Calculated properties

* SiWN2 in P3m1, trigonal: PET-OMat-S (machine-learned potential) (remark: without LO-TO splitting) highest zone-center phonon frequency 1053 cm-1